First-principles data

crystal; symmetry; case; method; remark; result; expt.
β-YbBO3; -; -; DFT (r2SCAN); not an altermagnet, but too close in energy to one to be ranked; "degree of spin polarisation of a current flowing in the best direction 0.00 %; maximum altermagnetic spin splitting 0.00 eV; average altermagnetic spin splitting 0.000 eV"; -
tetragonal V2AlO4; No. 91; -; r2SCAN+U; not an altermagnet; "degree of spin polarisation of a current flowing in the best direction 0.00 %; maximum altermagnetic spin splitting 0.00 eV; average altermagnetic spin splitting 0.000 eV"; -
Mn2CoNiAs2; R3m; -; DFT (r2SCAN); -; formation energy -0.33 eV per atom; -
monoclinic VMnMg3O5; No. 8; -; r2SCAN+U; -; bulk modulus K 168 GPa; -
Cs2K2Tc2O3(PO4)2; R-3m; -; hybrid DFT (HSE06); -; formation energy -2.02 eV per atom; -
triclinic HgCuF7; No. 2; -; DFT (r2SCAN); -; net spin moment 0.00 μB/atom; -
tetragonal Al2Fe2YC; No. 123; (001)-oriented surface, non-spin-polarized; DFT-PBEsol; -; workfunction 3.20 eV; -
orthorhombic MgSiO3; No. 70; -; DFT (r2SCAN); -; formation energy -2.87 eV per atom; MgSiO3 (enstatite, Pbca): formation enthalpy -1548.9 kJ/mol (298 K)
tetragonal Os2Mg2O7; No. 98; -; hybrid DFT (HSE06); -; calculated minimum direct energy gap 1.89 eV; -
monoclinic La2Sr2O5; No. 12; -; DFT (r2SCAN); -; calculated minimum direct energy gap 1.99 eV; -
cubic SnZnCu6; No. 225; -; DFT (r2SCAN); -; "ρ 9.04 g/cc; decomposition energy (negative if stable) 56 meV/atom; atomization energy per atom 3.49 eV per atom; DOS at the Fermi level 0.29 per eV per atom"; -
cubic AlFeNaH6; No. 216; -; DFT (r2SCAN); -; V/N 8.4 A^3/atom; -
RbAgSnBi2; Pnma; no spin; DFT (r2SCAN); -; V/N 36.0 A^3/atom; -
zircon VScO4; -; (310)-oriented surface; DFT (r2SCAN); -; E_surf 0.77 J/m2; -
PdPt2Au; P4/mmm; -; DFT (r2SCAN); -; V/N 15.7 A^3/atom; -
cubic GaFeMnV; No. 216; -; DFT (r2SCAN); -; V/N 13.3 A^3/atom; -
triclinic OsNa2F7; No. 2; -; r2SCAN+rVV10; -; formation energy -2.45 eV per atom; -
zinc-blende CuCl; F-43m; (110) surface; DFT (r2SCAN); -; E_surf 0.07 J/m2; -
monoclinic Mn3Te2Cl4; No. 14; (20-1)-oriented surface; r2SCAN+rVV10; may be polar; E_surf 0.35 J/m2; -
Y2P2Se6; P21; no spin; r2SCAN+rVV10; -; V/N 24.6 A^3/atom; -
IrWSe5; P21/c; -; r2SCAN+rVV10; -; "ρ 8.17 g/cc; decomposition energy (negative if stable) 59 meV/atom; atomization energy per atom 4.61 eV per atom"; -
LiSc2O2N; P-3m1; -; hybrid DFT (HSE06); -; calculated minimum direct energy gap 4.15 eV; -
La2Mg3Ge3; P-6m2; no spin; DFT (r2SCAN); -; formation energy -0.61 eV per atom; -
Ag4MnO3S; P1; -; r2SCAN+rVV10; -; V/N 14.8 A^3/atom; -
ZrMn3Rh4Ga2; R-3m; -; DFT (r2SCAN); -; net spin moment 0.54 μB/atom; -
PdIn; P213; (201) surface; DFT-PBEsol; -; workfunction 4.50 eV; -
orthorhombic GaWSi; No. 64; -; DFT (r2SCAN); -; net spin moment 0.00 μB/atom; -
tetragonal Nb9CrO7; No. 123; -; DFT (r2SCAN); -; V/N 13.1 A^3/atom; -
CuCrTiO4; C2/m; -; r2SCAN+U; -; V/N 10.9 A^3/atom; -
monoclinic Ti3HfO5; No. 4; -; r2SCAN+U; -; net spin moment 0.00 μB/atom; -
monoclinic FeTl3I5; No. 11; -; r2SCAN+U+rVV10; the magnetic order is undecided; net spin moment 0.15 μB/atom; -
trigonal UBi2O6; No. 164; -; the RPA on the volume (on r2SCAN's orbitals); -; V_RPA 13.83 A^3/atom; -